Task: estimate the transition-state theory on rev-vdW-DF2//r2SCAN+rVV10 (no better than guessing on published processes) result for the initial uptake of (1-ethyl-1,4-cyclohexadiene)(ethylbenzene)ruthenium after the inhibitor acetylacetone (enol) (100 Pa; a full layer wherever it stays) on bare Ru(0001) as against amorphous SiO$_{2}$ with 4.1 × 10¹⁴ OH/cm² (precursor partial pressure 10 Pa) (remark: this method missed its lab check on sticking probabilities; first steps on ideal surfaces, not a film's selectivity; one patch of a glass that a learned potential made; the limits are for a further step that takes 1 s or no time; the reference surface relaxed to a lower form; the slab has a lower form; this approach missed its lab check on selectivity; uptake on Ru(0001) is rough; uptake on SiO2 is rough).
Answer: lower limit of log10 r$_{uptake}$(Ru(0001)) − log10 r$_{uptake}$(SiO$_{2}$) at 150 °C -25.9, lower limit of log10 r$_{uptake}$(Ru(0001)) − log10 r$_{uptake}$(SiO$_{2}$) at 250 °C -20.7, lower limit of log10 r$_{uptake}$(Ru(0001)) − log10 r$_{uptake}$(SiO$_{2}$) at 350 °C -17.1, upper limit of log10(R_Ru(0001)/R_SiO$_{2}$) for uptake at 150 °C -19.8, upper limit of log10(R_Ru(0001)/R_SiO$_{2}$) for uptake at 250 °C -12.9 and upper limit of log10(R_Ru(0001)/R_SiO$_{2}$) for uptake at 350 °C -9.9